| crystal | space group | case | theory | remark | conduction-band effective mass [m₀] |
|---|---|---|---|---|---|
| Ni2Ge3O8 | C2/m | - | DFT (PBEsol) | doubtful | 3.76 |
| RaGa2Br6 | R3 | - | r²SCAN+D3(BJ) | - | 1.30 |
| ZrP2O6F2 | P-3m1 | - | r²SCAN+D3(BJ)-ATM | doubtful | 1.14 |
| Ga2TeSe2 | P1 | - | DFT (r2SCAN) | doubtful | 0.18 |
| InGa3BP5 | R3m | - | r²SCAN+SOC | - | 0.20 |
| FrAgS | Cmcm | - | DFT (PBEsol) | - | 0.33 |
| HfCl4 | P2/c | - | rev-vdW-DF2 | - | 2.46 |
| Mg3CdS3Se | Pmmm | - | DFT (PBEsol) | - | 0.27 |
| CaZnSi2N4 | I-4 | - | N12 | - | 0.38 |
| SrCaNI | R-3m | - | DFT (PBEsol) | - | 0.50 |
| Cs2Na4CuAgO4 | Cmmm | - | DFT (PBEsol) | doubtful: it relaxed to a cell whose proportions differ from the given one's by over 8% | 0.53 |
| KRb5Br6 | Cm | - | DFT (r2SCAN) | - | 0.39 |
| Sb2S2Te | R3m | - | DFT (r2SCAN) | - | 0.51 |
| NaAcPb2S4 | I-4m2 | - | DFT (PBEsol) | - | 0.26 |
| Lu2CCl2 | R-3m | - | TM | - | 0.46 |
| SrBi2O4 | R-3m | sheet, 2 layers | r²SCAN+D3(BJ) | - | 1.15 |